At the rVV10 level, CrB-type niobium monoboride shows a heat of formation of -0.73 eV/atom. According to HSEsol, NaSc(SeO3)2 in #62 has a heat of formation of -1.84 eV/atom.